Sb (antimony) in No. 123 by PBEsol+D3(BJ) → D(E) averaged from about 0.4 eV below to about 0.4 eV above E_F 0.514 states/eV per atom
Ta₃WO₈ in No. 8, under an applied pressure of 6 GPa by rev-vdW-DF2 → D(E) averaged from about 0.4 eV below to about 0.4 eV above E_F 0.232 states/eV per atom
MoWV₂S₈ in No. 25, +1.5% biaxial strain parallel to (010), zero out-of-plane strain by r2SCAN+rVV10 (remark: doubtful) → D(E) averaged from about 0.4 eV below to about 0.4 eV above E_F 0.430 states/eV per atom
MoW₃Ta₂C₆ in No. 8 by DFT (r2SCAN) → D(E) averaged from about 0.4 eV below to about 0.4 eV above E_F 0.410 states/eV per atom